Simulation summary

crystal; space group; system; method; result
ordered LiSn₀.₅Si₀.₅S₂; #121; (101)-oriented surface; r²SCAN; E_vac − E_VBM 5.4 eV
Ti₂LiCl₆; #162; -; r²SCAN+rVV10; average volume per atom 21 Å3/atom